Simulation summary

1. hydroxylated rutile SnO2(110), with 4.7 terminal OH and 4.7 bridging OH per nm², after adsorbing 3.1 HCl per nm², removal of one surface atom as H2O(g), cell area 1.29 nm²: RPBE//r²SCAN+rVV10 (remark: not checked against measurements; an upper bound; sensitive to the slab's thickness) removal energy at the easiest site found, with any ligands taken from the surface 0.41 eV
2. F adsorbed on clean Al(110), coverage 26.7 nm⁻², removal of one surface atom as AlF(g), cell area 0.90 nm²: r²SCAN+rVV10 (remark: not checked against measurements; a rebuilt layer, which a real surface needn't reach; an upper bound) removal energy at the easiest site found, with any ligands taken from the surface 4.53 eV
3. initially bare amorphous HfO2 surface after substitution of 2 Cl for each of 2.5 O atoms per nm², removal of one surface atom as HfCl4(g), cell area 1.20 nm²: rev-vdW-DF2//r²SCAN+rVV10 (remark: not checked against measurements; a rebuilt layer, which a real surface needn't reach; an upper bound; one patch of a glass that a learned potential made) removal energy at the easiest site found, with any ligands taken from the surface 5.06 eV
4. O-adsorbed TiN(100) (θ = 8.4 O/nm², initially adsorbate-free surface), removal of one surface atom as TiO2(g), cell area 0.71 nm²: rev-vdW-DF2//r²SCAN+rVV10 (remark: not checked against measurements; a rebuilt layer, which a real surface needn't reach; an upper bound; the slab may be too thin) removal energy at the easiest site found, with any ligands taken from the surface 7.22 eV
5. initially bare (100)-oriented MgO after a surface uptake of 8.5 × 10¹⁴ HBr/cm², removal of one surface atom as MgBr2(g), cell area 1.41 nm²: HSE06//r²SCAN+rVV10 (remark: not checked against measurements; a rebuilt layer, which a real surface needn't reach; an upper bound) removal energy at the easiest site found, with any ligands taken from the surface 3.16 eV
6. initially bare a-InGaZnO4 with 7.7 HF adsorbed per nm², removal of one surface atom as H2O(g), cell area 1.16 nm²: RPBE//r²SCAN+rVV10 (remark: not checked against measurements; a rebuilt layer, which a real surface needn't reach; an upper bound; one patch of a glass that a learned potential made) removal energy at the easiest site found, with any ligands taken from the surface 0.39 eV
7. H adsorbed on clean Cu(111), coverage 18.2 nm⁻², removal of one surface atom as Cu(g), cell area 0.66 nm²: RPBE//r²SCAN+rVV10 (remark: not checked against measurements; an upper bound) removal energy at the easiest site found, with any ligands taken from the surface 3.87 eV
8. H-adsorbed RuAl(110) (θ = 4.0 H/nm², initially adsorbate-free surface), removal of one surface atom as AlH3(g), cell area 1.00 nm²: RPBE//r²SCAN+rVV10 (remark: not checked against measurements; an upper bound; its electronic state is in doubt; r2SCAN+rVV10's magnetism here may be an artefact) removal energy at the easiest site found, with any ligands taken from the surface 6.05 eV
9. RuO2(110), initially unterminated, after 3.4 O/nm² were exchanged for 2 Cl each, removal of one surface atom as RuCl4(g), cell area 1.18 nm²: r²SCAN+rVV10 (remark: not checked against measurements; an upper bound; its electronic state is in doubt; r2SCAN+rVV10's magnetism here may be an artefact) removal energy at the easiest site found, with any ligands taken from the surface 7.20 eV
10. initially bare W(110), after adsorbing 10.6 O per nm², removal of one surface atom as W(g), 0.85 nm² cell: RPBE//r²SCAN+rVV10 (remark: not checked against measurements; an upper bound) removal energy at the easiest site found, with any ligands taken from the surface 9.19 eV
11. Cl adsorbed on clean Ru(0001), coverage 15.9 nm⁻², removal of one surface atom as RuCl3(g), cell area 0.76 nm²: rev-vdW-DF2//r²SCAN+rVV10 (remark: not checked against measurements; a rebuilt layer, which a real surface needn't reach; an upper bound) removal energy at the easiest site found, with any ligands taken from the surface 1.44 eV
12. rearranged bare β-Ga2O3(010) after hydrogen adsorption to a coverage of 7.3 nm⁻², removal of one surface atom as H2O(g), cell area 1.37 nm²: RPBE//r²SCAN+rVV10 (remark: not checked against measurements; a rebuilt layer, which a real surface needn't reach; an upper bound) removal energy at the easiest site found, with any ligands taken from the surface 1.00 eV
13. hydroxylated wz-ZnO(0001) with a bridging OH density of 5.6 nm⁻², after HCl adsorption to 5.5 nm⁻², removal of one surface atom as H2O(g), cell area 1.08 nm²: HSE06//r²SCAN+rVV10 (remark: not checked against measurements; a rebuilt layer, which a real surface needn't reach; an upper bound; the polar slab has an unscreened field) removal energy at the easiest site found, with any ligands taken from the surface 0.84 eV
14. Cl-substituted monolayer MoS2 with 5.7 S atoms per nm² replaced, removal of one surface atom as MoCl5(g), cell area 1.40 nm²: r²SCAN+rVV10 (remark: not checked against measurements; a rebuilt layer, which a real surface needn't reach; an upper bound) removal energy at the easiest site found, with any ligands taken from the surface 12.15 eV
15. hydroxylated anatase TiO2(001) with a terminal OH coverage of 4.7 per nm², in which 4.7 OH per nm² have been replaced by F, removal of one surface atom as TiF4(g), cell area 1.28 nm²: RPBE//r²SCAN+rVV10 (remark: not checked against measurements; an upper bound) removal energy at the easiest site found, with any ligands taken from the surface 4.02 eV
16. clean Pt(111) slab, removal of one surface atom as Pt(g), cell area 0.80 nm²: RPBE//r²SCAN+rVV10 (remark: not checked against measurements; an upper bound; r2SCAN+rVV10's magnetism here may be an artefact) removal energy at the easiest site found, with any ligands taken from the surface 5.82 eV
17. hydroxylated α-quartz SiO2(0001) with 9.7 geminal silanols per nm², after adsorption of 4.2 HF per nm², removal of one surface atom as H2O(g), cell area 1.44 nm²: r²SCAN+rVV10 (remark: not checked against measurements; a rebuilt layer, which a real surface needn't reach; an upper bound) removal energy at the easiest site found, with any ligands taken from the surface 0.59 eV
18. Cl adsorbed on clean Mo(100), coverage 20.2 nm⁻², removal of one surface atom as MoCl4(g), cell area 0.79 nm²: RPBE//r²SCAN+rVV10 (remark: not checked against measurements; a rebuilt layer, which a real surface needn't reach; an upper bound; its electronic state is in doubt; r2SCAN+rVV10's magnetism here may be an artefact) removal energy at the easiest site found, with any ligands taken from the surface -0.19 eV
19. Si0.5Ge0.5(100)-(2×1), with one H on each dimer atom, after replacing 0.8 H per nm² by Br, removal of one surface atom as SiBr(g), 1.23 nm² cell: RPBE//r²SCAN+rVV10 (remark: not checked against measurements; an upper bound; one random arrangement of the alloy) removal energy at the easiest site found, with any ligands taken from the surface 5.04 eV
20. initially unpassivated cubic TaN(100) with chlorine adsorbed to an areal density of 7.8 atoms/nm², removal of one surface atom as TaCl(g), cell area 0.77 nm²: rev-vdW-DF2//r²SCAN+rVV10 (remark: not checked against measurements; an upper bound; r2SCAN+rVV10's magnetism here may be an artefact; the starting surface has a lower form) removal energy at the easiest site found, with any ligands taken from the surface 8.10 eV
21. Cl adsorbed on clean Pd(110), coverage 14.0 nm⁻², removal of one surface atom as Pd(g), cell area 0.86 nm²: RPBE//r²SCAN+rVV10 (remark: not checked against measurements; a rebuilt layer, which a real surface needn't reach; an upper bound; its electronic state is in doubt; r2SCAN+rVV10's magnetism here may be an artefact) removal energy at the easiest site found, with any ligands taken from the surface 3.53 eV
22. H-terminated Si(111) surface, one H atop each top Si atom, after F substitution of 2.6 H nm⁻², removal of one surface atom as SiF(g), cell area 1.15 nm²: HSE06//r²SCAN+rVV10 (remark: not checked against measurements; an upper bound) removal energy at the easiest site found, with any ligands taken from the surface 6.24 eV
23. rearranged form of fluorinated monoclinic ZrO2(-111), with F, after adsorbing 6.0 HF per nm², removal of one surface atom as H2O(g), 1.33 nm² cell: HSE06//r²SCAN+rVV10 (remark: not checked against measurements; a rebuilt layer, which a real surface needn't reach; an upper bound) removal energy at the easiest site found, with any ligands taken from the surface 1.35 eV
24. O adsorbed on clean Rh(100), coverage 27.9 nm⁻², removal of one surface atom as RhO2(g), cell area 1.15 nm²: RPBE//r²SCAN+rVV10 (remark: not checked against measurements; a rebuilt layer, which a real surface needn't reach; an upper bound) removal energy at the easiest site found, with any ligands taken from the surface 3.81 eV